According to GFN1-xTB (tight binding), 2H-SiC has an E − E(P3m1) of 22.94 meV/atom.